Simulation summary

cuspidine-type Nd4Ga2O9; DFT (r2SCAN); mean Bader effective charge Q_B of Nd: 2.23 e; mean Bader effective charge Q_B of Ga: 1.88 e; mean Bader effective charge Q_B of O: -1.41 e
Sr2Ca2MnFe3O12 (Pm); r²SCAN+U; mean Bader effective charge Q_B of Sr: 1.62 e; mean Bader effective charge Q_B of Ca: 1.63 e; mean Bader effective charge Q_B of Mn: 1.98 e; mean Bader effective charge Q_B of Fe: 1.97 e; mean Bader effective charge Q_B of O: -1.20 e
KPbBrF2 (Cmcm); DFT (r2SCAN); mean Bader effective charge Q_B of K: 0.87 e; mean Bader effective charge Q_B of Pb: 1.49 e; mean Bader effective charge Q_B of Br: -0.77 e; mean Bader effective charge Q_B of F: -0.79 e
Cu3Cr4O12 (Im-3); r²SCAN+U; mean Bader effective charge Q_B of Cu: 1.29 e; mean Bader effective charge Q_B of Cr: 2.08 e; mean Bader effective charge Q_B of O: -1.02 e